Computed values

DFT-r2SCAN gives CeHf7O16 (P1) a percent change of axes for 1 percent of volume (a) of 0.30, a percent change of axes for 1 percent of volume (b) of 0.32 and a percent change of axes for 1 percent of volume (c) of 0.34.
DFT-r2SCAN gives orthorhombic CuTa2O6 (Pmmm) a percent change of axes for 1 percent of volume (a) of 0.33, a percent change of axes for 1 percent of volume (b) of 0.33 and a percent change of axes for 1 percent of volume (c) of 0.35.
DFT-r2SCAN gives B19 MoRh a percent change of axes for 1 percent of volume (a) of 0.30, a percent change of axes for 1 percent of volume (b) of 0.34 and a percent change of axes for 1 percent of volume (c) of 0.36.
DFT-r2SCAN gives HgP2 (No. 33) a percent change of axes for 1 percent of volume (a) of 0.24, a percent change of axes for 1 percent of volume (b) of 0.40 and a percent change of axes for 1 percent of volume (c) of 0.36.
DFT-r2SCAN predicts that L10 IrNb has a percent change of axes for 1 percent of volume (a) of 0.37 and a percent change of axes for 1 percent of volume (c) of 0.26.
DFT-r2SCAN predicts that Al8Cu4Dy (No. 139) has a percent change of axes for 1 percent of volume (a) of 0.33 and a percent change of axes for 1 percent of volume (c) of 0.34.
DFT-r2SCAN gives CaLiSb (No. 62) a percent change of axes for 1 percent of volume (a) of 0.32, a percent change of axes for 1 percent of volume (b) of 0.14 and a percent change of axes for 1 percent of volume (c) of 0.53.
r2SCAN+rVV10 gives GaSeSi (No. 166) a percent change of axes for 1 percent of volume (a) of 0.17 and a percent change of axes for 1 percent of volume (c) of 0.67.
DFT-r2SCAN predicts that AlH6K2Li (No. 166) has a percent change of axes for 1 percent of volume (a) of 0.34 and a percent change of axes for 1 percent of volume (c) of 0.33.
DFT-r2SCAN predicts that N4Sr3W (No. 31) has a percent change of axes for 1 percent of volume (a) of 0.15, a percent change of axes for 1 percent of volume (b) of 0.15 and a percent change of axes for 1 percent of volume (c) of 0.69.
r2SCAN+rVV10 gives In2Mg3Se6 (No. 146) a percent change of axes for 1 percent of volume (a) of 0.36 and a percent change of axes for 1 percent of volume (c) of 0.28.
DFT-r2SCAN gives AgGaS4Zn2 (No. 121) a percent change of axes for 1 percent of volume (a) of 0.32 and a percent change of axes for 1 percent of volume (c) of 0.35.